{"compound": "rhombohedral ordered Si0.5Ge0.5", "space_group": "No. 166", "system": "biaxially strained by -0.5% in the (0001) plane", "method": "Tersoff (force field)", "energy relative to the unstrained cell [meV/atom]": 0.674, "mean in-plane stress, positive in tension [GPa]": -1.021}
{"compound": "alpha-Li2O", "system": "biaxially strained by +3.6% in the (110) plane", "method": "GGA-PBEsol", "energy relative to the unstrained cell [meV/atom]": 10.45, "mean in-plane stress, positive in tension [GPa]": 6.086}
{"compound": "orthorhombic CdZn2O3", "space_group": "No. 36", "system": "biaxially strained by -2% in the (001) plane", "method": "GGA-PBE", "energy relative to the unstrained cell [meV/atom]": 5.910, "mean in-plane stress, positive in tension [GPa]": -3.417}
{"compound": "monoclinic ordered GeSe0.5Te0.5", "space_group": "No. 8", "system": "+1.5% [010] uniaxial strain, lateral dimensions fixed", "method": "SevenNet-0 (machine-learned potential)", "energy relative to the unstrained cell [meV/atom]": 1.294, "uniaxial stress, positive in tension [GPa]": 1.024}
{"compound": "trigonal Ge5Si", "space_group": "No. 156", "system": "biaxially strained by +2% in the (0001) plane", "method": "GFN1-xTB (tight binding)", "energy relative to the unstrained cell [meV/atom]": 7.844, "mean in-plane stress, positive in tension [GPa]": 2.531}
{"compound": "trigonal Hf3Zr2S3Se7", "space_group": "No. 156", "system": "+1.5% biaxial strain parallel to (0001), zero out-of-plane strain", "method": "MACE-MPA-0+D3(BJ) (machine-learned potential)", "energy relative to the unstrained cell [meV/atom]": 4.409, "mean in-plane stress, positive in tension [GPa]": 1.924}
{"compound": "monoclinic Pt3PdSi4", "space_group": "No. 6", "system": "ε_[100] = +1.5%, uniaxial", "method": "PET-OMAD-S (machine-learned potential)", "energy relative to the unstrained cell [meV/atom]": 1.427, "uniaxial stress, positive in tension [GPa]": 2.041}
{"compound": "hexagonal ordered Ta0.25Nb0.75N", "space_group": "No. 187", "system": "+1.5% biaxial strain parallel to (0001), zero out-of-plane strain", "method": "GGA-PBE", "energy relative to the unstrained cell [meV/atom]": 11.38, "mean in-plane stress, positive in tension [GPa]": 10.93}
{"compound": "trigonal AlBN2", "space_group": "No. 156", "system": "biaxially strained by -1.6% in the (0001) plane", "method": "GGA-PBEsol", "energy relative to the unstrained cell [meV/atom]": 7.682, "mean in-plane stress, positive in tension [GPa]": -9.535}
{"compound": "rhombohedral ordered InP0.4Sb0.6", "space_group": "No. 160", "system": "biaxially strained by -0.75% in the (11-20) plane", "method": "PET-MAD-S 1.6+D3(BJ) (machine-learned potential)", "energy relative to the unstrained cell [meV/atom]": 1.029, "mean in-plane stress, positive in tension [GPa]": -0.727}
{"compound": "tetragonal ordered Hf0.25Zr0.75O2", "space_group": "No. 111", "system": "biaxially strained by +1% in the (001) plane", "method": "PET-OMat-S (machine-learned potential)", "energy relative to the unstrained cell [meV/atom]": 3.812, "mean in-plane stress, positive in tension [GPa]": 5.223}
{"compound": "Mg3PdCu8", "space_group": "P-4m2", "system": "+6.75% shear strain between [100] and [001]", "method": "GGA-PBEsol", "remark": "doubtful", "energy relative to the unstrained cell [meV/atom]": 11.11}
{"compound": "hexagonal Cu3Au3Sn2", "space_group": "No. 187", "system": "biaxially strained by +0.8% in the (10-10) plane", "method": "MACE-MPA-0 (machine-learned potential)", "energy relative to the unstrained cell [meV/atom]": 0.227, "mean in-plane stress, positive in tension [GPa]": 0.266}
{"compound": "open-framework Si (Si24)", "space_group": "Cmcm", "system": "-3% biaxial strain in the (100) plane", "method": "GFN1-xTB (tight binding)", "energy relative to the unstrained cell [meV/atom]": 21.12, "mean in-plane stress, positive in tension [GPa]": -4.798}
{"compound": "monoclinic InGa2N3", "space_group": "No. 8", "system": "biaxially strained by -1% in the (100) plane", "method": "SevenNet-0 (machine-learned potential)", "energy relative to the unstrained cell [meV/atom]": 2.139, "mean in-plane stress, positive in tension [GPa]": -2.636}
{"compound": "monoclinic Nb3VO8", "space_group": "No. 10", "system": "biaxially strained by -4.5% in the (001) plane", "method": "SevenNet-0 (machine-learned potential)", "energy relative to the unstrained cell [meV/atom]": 22.04, "mean in-plane stress, positive in tension [GPa]": -6.429}
{"compound": "Bi3SbTe6", "system": "two-dimensional structure, under an in-plane biaxial strain of +1.6%", "method": "PET-OMat-S (machine-learned potential)", "energy relative to the unstrained cell [meV/atom]": 3.266, "mean in-plane stress, positive in tension [N/m]": 0.946}
{"compound": "CaO", "system": "biaxially strained by +1% in the (001) plane", "method": "PET-MAD-S 1.6 (machine-learned potential)", "energy relative to the unstrained cell [meV/atom]": 1.994, "mean in-plane stress, positive in tension [GPa]": 2.272}
{"compound": "monoclinic ordered Si0.5Ge0.25Sn0.25", "space_group": "No. 8", "system": "-3.6% [100] uniaxial strain, lateral dimensions fixed", "method": "GFN1-xTB (tight binding)", "energy relative to the unstrained cell [meV/atom]": 3.866, "uniaxial stress, positive in tension [GPa]": -2.135}
{"compound": "trigonal Se", "space_group": "No. 152", "system": "biaxially strained by +1% in the (0001) plane", "method": "PBE+D3(BJ)", "energy relative to the unstrained cell [meV/atom]": 0.344, "mean in-plane stress, positive in tension [GPa]": 0.286}
{"compound": "monoclinic La4Y2O9", "space_group": "No. 12", "system": "biaxially strained by +1.6% in the (001) plane", "method": "PET-OMAD-S (machine-learned potential)", "remark": "doubtful: it relaxed to a cell whose proportions differ from the given one's by over 8%", "energy relative to the unstrained cell [meV/atom]": 4.541, "mean in-plane stress, positive in tension [GPa]": 2.904}
{"compound": "trigonal CoNi2Si6", "space_group": "No. 164", "system": "-4.5% biaxial strain parallel to (0001), zero out-of-plane strain", "method": "GFN1-xTB (tight binding)", "energy relative to the unstrained cell [meV/atom]": 52.77, "mean in-plane stress, positive in tension [GPa]": -14.80}
{"compound": "rhombohedral CuMgSe2", "space_group": "No. 160", "system": "+2% [0001] uniaxial strain, lateral dimensions fixed", "method": "PET-OMat-S (machine-learned potential)", "energy relative to the unstrained cell [meV/atom]": 2.234, "uniaxial stress, positive in tension [GPa]": 1.460}
{"compound": "monoclinic In3BAs4", "space_group": "No. 6", "system": "ε_[010] = +1.5%, uniaxial", "method": "GGA-PBE", "energy relative to the unstrained cell [meV/atom]": 1.149, "uniaxial stress, positive in tension [GPa]": 1.003}